First-principles data

Within HSE06, SnB2ZrO6 [No. 148] is found to have a calculated bandgap energy of 4.6 eV.
Sc3O [No. 167] was studied in SevenNet-l3i5 (machine-learned potential), where its incompressibility equals 120 GPa.
Within MACE-MPA-0 (machine-learned potential), MnFe4Co2Pt [I4/mmm] is found to have an incompressibility of 185 GPa.
Zr5IrGa2 [No. 139] was studied in MACE-MPA-0 (machine-learned potential), where its Voigt–Reuss–Hill shear modulus equals 31.93 GPa, its VRH-averaged elastic modulus E equals 88.40 GPa, its C11 equals 179.7 GPa, its C12 equals 107.5 GPa, its C13 equals 108.2 GPa and its C33 equals 145.4 GPa.
TaMn4Au [F-43m] was studied in PBEsol, where its volume equals 13 A^3/atom.
Y2Ag2MgGa2 [No. 1] (P1 configuration) was studied in PBEsol, where its calculated bandgap energy equals 0.0 eV.
Within r²SCAN, Ca2CoZnO6 [No. 12] is found to have a mass per unit volume of 4.622 g/cc, an average nearest-neighbor distance ⟨dNN⟩ of 1.953 Å, an a-axis lattice constant of 9.210 Å, a cell length b of 5.276 Å, a c of 5.440 Å and a lattice angle β of the conventional cell of 125.2 °.
La3Ni2C6 [No. 139] was studied in PBEsol+DMFT, where its calculated bandgap energy equals 0.0 eV.